Computed values

Task: estimate the HSE06 result for interstitial Ti in monoclinic HfO2 [P21/c] (in the lowest form on its migration path) (remark: not checked against measurements).
Answer: lowest principal value of the elastic dipole tensor for q = +2, E_F = E_VBM (positive = expansive) -0.8 eV, middle of the three eigenvalues of the elastic dipole P, charge state q = +2, Fermi level pinned at the VBM, P > 0 for expansion 11.5 eV and largest principal elastic dipole component, q = +2, Fermi level referenced to and set at the VBM (positive sign for lattice dilation) 21.5 eV

Task: estimate the r2SCAN+rVV10 result for AlN(10-10), with one NH2 on each top Al and one H on each top N, after adsorbing 2.2 HF per nm² (surface unit cell of 0.93 nm²).
Answer: mean QTAIM (Bader) atomic charge in the starting surface, surface Al subsequently bonded to 1 added F 2.51 e, mean net atomic charge (Bader) after modification, surface Al with 1 added F neighbours 2.53 e, mean interatomic distance, prior to modification, along the Al–N back bonds that stay intact, for surface Al binding 1 added F 1.898 Å and mean Al–N back-bond length after modification, intact back bonds of surface Al bonded to 1 added F 1.877 Å